Task: estimate the PBE0-D3(BJ) result for the gas-phase reaction Si(NH2)3(NMe2) → Si(NH2)3 + NMe2.
Answer: Si-N distance to the leaving ligand in the reactant 1.720 Å, total Wiberg-Mayer bond order to the leaving ligand 0.82, relaxed force constant of the bond that breaks 413 N/m, Bader charge on the leaving ligand in the reactant -0.79 e and electronic dissociation energy to unrelaxed fragments 413 kJ/mol

Task: estimate the HISS result for the O-site N dopant in amorphous InGaZnO (In/Ga/Zn = 2/3/1) (mean over sites) (remark: a learned potential made the glass; not checked against measurements, and a related check on crystals missed; the sites that gave a value needn't be typical).
Answer: reaction energy of filling the O vacancy (negative if favourable) (from ½N2, charge 0 when empty and -1 when filled, Fermi level at the conduction band minimum) -0.52 eV and reaction energy of filling the O vacancy (negative if favourable) (from ½N2, charge +2 when empty and -1 when filled, Fermi level at the conduction band minimum) -1.56 eV